Simulation summary

Task: estimate the r2SCAN result for a (0001) film of Ag3Cu (about 9 Å thick, with Zn for the outermost Ag).
Answer: calculated E_gap 0.00 eV